HSE06 gives Cs3KAg2Sb2 [Pm] a mean distance from K to its 15 nearest neighbours of 4.186 Å and a mean distance from Cs to its 15 nearest neighbours of 4.170 Å. r²SCAN predicts that K$_{3}$RbAg$_{2}$Bi$_{2}$ [Pm, no. 6] has a mean distance from K to its 15 nearest neighbours of 4.000 Å. r²SCAN gives K$_{3}$RbAu$_{2}$P$_{2}$ [Pm, no. 6] a mean distance from K to its 15 nearest neighbours of 3.693 Å.